Calculated properties

At the DFT-r2SCAN level, tungsten substituting for gallium together with added hydrogen near the amorphous SiO2/amorphous InGaZnO4 interface (in the amorphous InGaZnO4, 0.3 Å away from interface 1) (remark: one site in one model; the passivant doesn't stay bonded at the defect; an unsure charge correction; its depth differs with its charge; not checked against measurements) shows a binding energy (positive if bound) relative to interstitial H 6.0 Å into the amorphous InGaZnO4 (Fermi level at the VBM of amorphous InGaZnO4) of 0.02 eV and a binding energy (positive if bound) relative to interstitial H 6.0 Å into the amorphous InGaZnO4 (Fermi level at mid-gap of amorphous InGaZnO4) of 0.02 eV.